With scalar-relativistic PBE0, we obtain for the Be–Zr pair (neutral atoms, isolated) (lowest-energy electronic solution found, classical scattering integral over the repulsive part of the pair potential, energy as ECM) (remark: not checked against measurements) a MTCS at 100 eV of 2.26 Å², a MTCS at 300 eV of 1.20 Å², a MTCS at 1000 eV of 0.526 Å² and a MTCS at 3000 eV of 0.208 Å².
Calculations on the N–Ge pair (neutral atoms, isolated) (lowest-energy electronic solution found, classical scattering integral over the repulsive part of the pair potential, energy as ECM) with scalar-relativistic PBE0 (remark: not checked against measurements) yield a MTCS at 100 eV of 2.31 Å², a MTCS at 300 eV of 1.29 Å², a MTCS at 1000 eV of 0.607 Å² and a MTCS at 3000 eV of 0.266 Å².
With scalar-relativistic PBE0, we obtain for the O–V pair (neutral atoms, isolated) (lowest-energy electronic solution found, classical scattering integral over the repulsive part of the pair potential, energy as ECM) (remark: not checked against measurements) a MTCS at 100 eV of 1.95 Å², a MTCS at 300 eV of 1.18 Å², a MTCS at 1000 eV of 0.576 Å² and a MTCS at 3000 eV of 0.237 Å².
Calculations on the H–Fe pair (neutral atoms, isolated) (lowest-energy electronic solution found, classical scattering integral over the repulsive part of the pair potential, energy as ECM) with scalar-relativistic ωB97M-V (remark: not checked against measurements) yield a MTCS at 100 eV of 0.745 Å², a MTCS at 300 eV of 0.348 Å², a MTCS at 1000 eV of 0.121 Å² and a MTCS at 3000 eV of 0.0347 Å².
Calculations on an isolated pair of neutral P and Os atoms (lowest electronic state found, classical scattering by the repulsive part of the potential, by centre-of-mass energy) with scalar-relativistic LDA (remark: not checked against measurements) yield a MTCS at 100 eV of 3.86 Å², a MTCS at 300 eV of 2.46 Å², a MTCS at 1000 eV of 1.31 Å² and a MTCS at 3000 eV of 0.672 Å².
Calculations on the Sn–Ir pair (neutral atoms, isolated) (lowest-energy electronic solution found, classical scattering integral over the repulsive part of the pair potential, energy as ECM) with scalar-relativistic MP2 (remark: not checked against measurements) yield a MTCS at 100 eV of 5.58 Å² and a MTCS at 300 eV of 3.71 Å².
Calculations on the Sr + Sr system (two neutral atoms in free space) (lowest-energy electronic solution found, classical scattering integral over the repulsive part of the pair potential, energy as ECM) with scalar-relativistic CCSD(T) (remark: not checked against measurements) yield a MTCS at 100 eV of 5.37 Å², a MTCS at 300 eV of 3.16 Å² and a MTCS at 1000 eV of 1.60 Å².
Calculations on an isolated pair of neutral Br and Ru atoms (lowest electronic state found, classical scattering by the repulsive part of the potential, by centre-of-mass energy) with scalar-relativistic MP2 (remark: not checked against measurements) yield a MTCS at 100 eV of 4.51 Å², a MTCS at 300 eV of 2.94 Å², a MTCS at 1000 eV of 1.60 Å² and a MTCS at 3000 eV of 0.843 Å².
With scalar-relativistic CCSD(T), we obtain for the Xe + Xe system (two neutral atoms in free space) (lowest-energy electronic solution found, classical scattering integral over the repulsive part of the pair potential, energy as ECM) (remark: the same calculation in r2SCAN missed its lab check on noble gases' repulsion below 80 eV) a MTCS at 100 eV of 7.09 Å² and a MTCS at 300 eV of 4.17 Å².
With scalar-relativistic ωB97M-V, we obtain for the Os–Pt pair (neutral atoms, isolated) (lowest-energy electronic solution found, classical scattering integral over the repulsive part of the pair potential, energy as ECM) (remark: not checked against measurements) a MTCS at 100 eV of 5.31 Å², a MTCS at 300 eV of 3.66 Å², a MTCS at 1000 eV of 2.23 Å² and a MTCS at 3000 eV of 1.32 Å².
With scalar-relativistic ωB97M-V, we obtain for the F–Pt pair (neutral atoms, isolated) (lowest-energy electronic solution found, classical scattering integral over the repulsive part of the pair potential, energy as ECM) (remark: not checked against measurements) a MTCS at 100 eV of 3.10 Å², a MTCS at 300 eV of 1.92 Å², a MTCS at 1000 eV of 1.02 Å² and a MTCS at 3000 eV of 0.503 Å².
Calculations on the Ga–Tc pair (neutral atoms, isolated) (lowest-energy electronic solution found, classical scattering integral over the repulsive part of the pair potential, energy as ECM) with scalar-relativistic ωB97M-V (remark: not checked against measurements) yield a MTCS at 100 eV of 4.24 Å², a MTCS at 300 eV of 2.64 Å², a MTCS at 1000 eV of 1.44 Å² and a MTCS at 3000 eV of 0.784 Å².
Calculations on an isolated pair of neutral Pd and Au atoms (lowest electronic state found, classical scattering by the repulsive part of the potential, by centre-of-mass energy) with scalar-relativistic MP2 (remark: not checked against measurements) yield a MTCS at 100 eV of 5.45 Å².
With scalar-relativistic MP2, we obtain for an isolated pair of neutral Ca and Ir atoms (lowest electronic state found, classical scattering by the repulsive part of the potential, by centre-of-mass energy) (remark: not checked against measurements; far from CCSD(T), as second order isn't enough) a MTCS at 100 eV of 4.10 Å² and a MTCS at 300 eV of 2.66 Å².
Calculations on the C–Mg pair (neutral atoms, isolated) (lowest-energy electronic solution found, classical scattering integral over the repulsive part of the pair potential, energy as ECM) with scalar-relativistic PBE0 (remark: not checked against measurements) yield a MTCS at 100 eV of 1.69 Å², a MTCS at 300 eV of 0.829 Å², a MTCS at 1000 eV of 0.338 Å² and a MTCS at 3000 eV of 0.116 Å².
Calculations on the Nb–Mo pair (neutral atoms, isolated) (lowest-energy electronic solution found, classical scattering integral over the repulsive part of the pair potential, energy as ECM) with scalar-relativistic r2SCAN (remark: not checked against measurements) yield a MTCS at 100 eV of 4.37 Å², a MTCS at 300 eV of 2.97 Å², a MTCS at 1000 eV of 1.72 Å² and a MTCS at 3000 eV of 0.904 Å².
Calculations on an isolated pair of neutral Zn and Cd atoms (lowest electronic state found, classical scattering by the repulsive part of the potential, by centre-of-mass energy) with scalar-relativistic PBE0 (remark: not checked against measurements) yield a MTCS at 100 eV of 4.45 Å², a MTCS at 300 eV of 2.82 Å², a MTCS at 1000 eV of 1.51 Å² and a MTCS at 3000 eV of 0.808 Å².
With scalar-relativistic Hartree-Fock, we obtain for an isolated pair of neutral P and Xe atoms (lowest electronic state found, classical scattering by the repulsive part of the potential, by centre-of-mass energy) (remark: not checked against measurements) a MTCS at 100 eV of 4.81 Å², a MTCS at 300 eV of 2.74 Å², a MTCS at 1000 eV of 1.35 Å² and a MTCS at 3000 eV of 0.635 Å².
Calculations on an isolated pair of neutral Si and S atoms (lowest electronic state found, classical scattering by the repulsive part of the potential, by centre-of-mass energy) with scalar-relativistic CCSD(T) (remark: not checked against measurements) yield a MTCS at 100 eV of 2.99 Å², a MTCS at 300 eV of 1.59 Å² and a MTCS at 1000 eV of 0.724 Å².
Calculations on the Y–Nb pair (neutral atoms, isolated) (lowest-energy electronic solution found, classical scattering integral over the repulsive part of the pair potential, energy as ECM) with scalar-relativistic LDA (remark: not checked against measurements) yield a MTCS at 100 eV of 4.70 Å², a MTCS at 300 eV of 3.05 Å², a MTCS at 1000 eV of 1.67 Å² and a MTCS at 3000 eV of 0.865 Å².
With scalar-relativistic Hartree-Fock, we obtain for an isolated pair of neutral B and Pd atoms (lowest electronic state found, classical scattering by the repulsive part of the potential, by centre-of-mass energy) (remark: not checked against measurements) a MTCS at 100 eV of 2.28 Å², a MTCS at 300 eV of 1.37 Å², a MTCS at 1000 eV of 0.631 Å² and a MTCS at 3000 eV of 0.273 Å².
Calculations on the Br–Te pair (neutral atoms, isolated) (lowest-energy electronic solution found, classical scattering integral over the repulsive part of the pair potential, energy as ECM) with scalar-relativistic r2SCAN (remark: not checked against measurements) yield a MTCS at 100 eV of 5.23 Å², a MTCS at 300 eV of 3.24 Å², a MTCS at 1000 eV of 1.79 Å² and a MTCS at 3000 eV of 0.934 Å².
Calculations on the Na–Ca pair (neutral atoms, isolated) (lowest-energy electronic solution found, classical scattering integral over the repulsive part of the pair potential, energy as ECM) with scalar-relativistic r2SCAN (remark: not checked against measurements) yield a MTCS at 100 eV of 2.95 Å², a MTCS at 300 eV of 1.50 Å², a MTCS at 1000 eV of 0.688 Å² and a MTCS at 3000 eV of 0.285 Å².
Calculations on the Sr–Ag pair (neutral atoms, isolated) (lowest-energy electronic solution found, classical scattering integral over the repulsive part of the pair potential, energy as ECM) with scalar-relativistic CCSD(T) (remark: not checked against measurements) yield a MTCS at 100 eV of 4.84 Å², a MTCS at 300 eV of 3.09 Å², a MTCS at 1000 eV of 1.77 Å² and a MTCS at 3000 eV of 0.928 Å².
Calculations on an isolated pair of neutral P and Cd atoms (lowest electronic state found, classical scattering by the repulsive part of the potential, by centre-of-mass energy) with scalar-relativistic ωB97M-V (remark: not checked against measurements) yield a MTCS at 100 eV of 3.82 Å², a MTCS at 300 eV of 2.35 Å², a MTCS at 1000 eV of 1.23 Å² and a MTCS at 3000 eV of 0.591 Å².
With scalar-relativistic PBE0, we obtain for the B–F pair (neutral atoms, isolated) (lowest-energy electronic solution found, classical scattering integral over the repulsive part of the pair potential, energy as ECM) (remark: not checked against measurements) a MTCS at 100 eV of 1.14 Å², a MTCS at 300 eV of 0.618 Å², a MTCS at 1000 eV of 0.218 Å² and a MTCS at 3000 eV of 0.0709 Å².
Calculations on the H–Cd pair (neutral atoms, isolated) (lowest-energy electronic solution found, classical scattering integral over the repulsive part of the pair potential, energy as ECM) with scalar-relativistic r2SCAN (remark: not checked against measurements) yield a MTCS at 100 eV of 1.07 Å², a MTCS at 300 eV of 0.523 Å², a MTCS at 1000 eV of 0.192 Å² and a MTCS at 3000 eV of 0.0614 Å².
With scalar-relativistic r2SCAN, we obtain for the K–Bi pair (neutral atoms, isolated) (lowest-energy electronic solution found, classical scattering integral over the repulsive part of the pair potential, energy as ECM) (remark: not checked against measurements) a MTCS at 100 eV of 5.16 Å², a MTCS at 300 eV of 3.09 Å², a MTCS at 1000 eV of 1.62 Å² and a MTCS at 3000 eV of 0.831 Å².
With scalar-relativistic LDA, we obtain for an isolated pair of neutral Bi atoms (lowest electronic state found, classical scattering by the repulsive part of the potential, by centre-of-mass energy) (remark: not checked against measurements) a MTCS at 100 eV of 6.48 Å², a MTCS at 300 eV of 4.35 Å², a MTCS at 1000 eV of 2.60 Å² and a MTCS at 3000 eV of 1.49 Å².
Calculations on an isolated pair of neutral Be and Mo atoms (lowest electronic state found, classical scattering by the repulsive part of the potential, by centre-of-mass energy) with scalar-relativistic CCSD(T) (remark: not checked against measurements) yield a MTCS at 100 eV of 2.21 Å², a MTCS at 300 eV of 1.20 Å², a MTCS at 1000 eV of 0.532 Å² and a MTCS at 3000 eV of 0.216 Å².
Calculations on the B–As pair (neutral atoms, isolated) (lowest-energy electronic solution found, classical scattering integral over the repulsive part of the pair potential, energy as ECM) with scalar-relativistic CCSD(T) (remark: not checked against measurements) yield a MTCS at 100 eV of 2.12 Å², a MTCS at 300 eV of 1.13 Å², a MTCS at 1000 eV of 0.517 Å² and a MTCS at 3000 eV of 0.206 Å².
With scalar-relativistic CCSD(T), we obtain for an isolated pair of neutral Mg and Cd atoms (lowest electronic state found, classical scattering by the repulsive part of the potential, by centre-of-mass energy) (remark: not checked against measurements) a MTCS at 100 eV of 3.71 Å², a MTCS at 300 eV of 2.22 Å², a MTCS at 1000 eV of 1.09 Å² and a MTCS at 3000 eV of 0.518 Å².